According to DFT (PBEsol), rhombohedral Al3As5BGa (R3m) (remark: doubtful: the gap is so narrow that the bands may be inverted) has a mh* (harmonic average over directions) of 0.145 m_e. According to DFT (r2SCAN), Sr4BrCl7 (Pm) (remark: doubtful) has a mh* (harmonic average over directions) of 1.623 m_e. According to BLYP, monoclinic AgO2S2VZn (C2) has a mh* (harmonic average over directions) of 0.801 m_e. At the DFT-LDA level, orthorhombic AsF2S2Sb (Pmn21) shows a mh* (harmonic average over directions) of 0.956 m_e. At the TASK level, orthorhombic Mg3Se2Te3Zn2 (Imm2) (remark: doubtful) shows a mh* (harmonic average over directions) of 0.540 m_e. At the DFT (r2SCAN) level, orthorhombic As8CdMg3 (C222) shows a mh* (harmonic average over directions) of 0.296 m_e, a Voigt–Reuss–Hill shear modulus of 20.62 GPa, a VRH Young's modulus of 53.43 GPa, a maximum zone-centre vibrational frequency of the computational cell of 295.8 1/cm, a CdAs2–MgAs2 mixing energy (I4122 endmembers as reference) of 0.986 meV atom⁻¹ and a Poisson's ratio (Hill) of 0.295. According to DFT (PBEsol), CsAg2YCl6 (R-3) (remark: doubtful) has a mh* (harmonic average over directions) of 2.989 m_e. According to EV93, monoclinic Ag3AuLi4S4 (C2/m) has a mh* (harmonic average over directions) of 0.529 m_e. At the HLE16 level, triclinic MgSe2Te3Zn4 (P1) shows a mh* (harmonic average over directions) of 0.480 m_e. According to DFT (r2SCAN), NaYIn2Cl6 (R3) (remark: doubtful) has a mh* (harmonic average over directions) of 2.088 m_e. According to DFT (r2SCAN), ZrTi2Pd3Si3 (P3m1) has a mh* (harmonic average over directions) of 0.751 m_e. At the DFT-LDA level, rhombohedral CaGeTe2 (R-3m) shows a mh* (harmonic average over directions) of 0.536 m_e, a Voigt–Reuss–Hill shear modulus of 32.99 GPa, a VRH Young's modulus of 81.18 GPa, an elastic stiffness coefficient c11 of 89.57 GPa and an elastic stiffness coefficient c12 of 20.94 GPa. According to DFT (PBEsol), CaAl2Te4 (I422) has a mh* (harmonic average over directions) of 0.275 m_e, a Voigt–Reuss–Hill shear modulus of 16.32 GPa, a VRH Young's modulus of 41.61 GPa, an elastic stiffness coefficient c11 of 38.67 GPa and an elastic stiffness coefficient c12 of 26.61 GPa. At the DFT-LDA level, tetragonal Ag2I4LiNa (I-42m) shows a mh* (harmonic average over directions) of 0.669 m_e. At the AM05 level, AgZn2InSe4 (I-42m) shows a mh* (harmonic average over directions) of 0.146 m_e. According to DFT-LDA, triclinic CdP3SbSi2Zn (P1) has a mh* (harmonic average over directions) of 0.223 m_e and a CdZnSi2P4–CdZnSi2Sb4 mixing energy (I-4 endmembers as reference) of 35.18 meV atom⁻¹. At the DFT (r2SCAN) level, triclinic Cl4I2InNa3 (P-1) (remark: doubtful) shows a mh* (harmonic average over directions) of 4.016 m_e. According to TASK, tetragonal H4MgNa2 (I4/mmm) (remark: doubtful) has a mh* (harmonic average over directions) of 1.192 m_e. According to HSE06+D3(BJ), Sn2TeSe6 (P-31m) has a mh* (harmonic average over directions) of 0.401 m_e, a Voigt–Reuss–Hill shear modulus of 20.57 GPa, a VRH Young's modulus of 52.21 GPa, an elastic stiffness coefficient c11 of 99.60 GPa, an elastic stiffness coefficient c12 of 36.06 GPa and an elastic stiffness coefficient c13 of 18.02 GPa. According to TASK, Sr2AuBiO6 (C2/m) has a mh* (harmonic average over directions) of 2.959 m_e. At the r²SCAN+rVV10 level, monoclinic CdHgS8Sb4 (C2/m) shows a mh* (harmonic average over directions) of 0.621 m_e and a HgSb2S4–CdSb2S4 mixing energy (C2/m endmembers as reference) of 12.10 meV atom⁻¹. At the HLE16 level, rhombohedral AgBa2P (R-3m) shows a mh* (harmonic average over directions) of 0.927 m_e. At the DFT (r2SCAN) level, trigonal LaO6PoRh (P312) (remark: doubtful) shows a mh* (harmonic average over directions) of 2.084 m_e. According to MVS, tetragonal Pb5S3Te2 (I-4m2) has a mh* (harmonic average over directions) of 0.326 m_e. According to DFT (r2SCAN), monoclinic Cd2ClI2MgP (Pm) (remark: doubtful) has a mh* (harmonic average over directions) of 0.464 m_e. At the DFT (PBEsol) level, HfP2O6F2 (P-3m1) (remark: doubtful) shows a mh* (harmonic average over directions) of 2.147 m_e. At the DFT (r2SCAN) level, trigonal Ca2P2Sr (P-3m1) shows a mh* (harmonic average over directions) of 0.780 m_e. At the PBEsol+SOC level, LiGaSe2 (P-4m2) shows a mh* (harmonic average over directions) of 0.393 m_e. At the MS0 level, Ba2ZrSnO6 (P4/mmm) shows a mh* (harmonic average over directions) of 1.517 m_e. According to PBEsol+SOC, orthorhombic GaHI (Immm) has a mh* (harmonic average over directions) of 0.301 m_e. At the r²SCAN+D3(BJ)-ATM level, trigonal Ca2In2S5 (P-3m1) shows a mh* (harmonic average over directions) of 0.746 m_e. At the DFT (r2SCAN) level, monoclinic AuCuK2Se2 (C2/m) (remark: doubtful) shows a mh* (harmonic average over directions) of 0.410 m_e.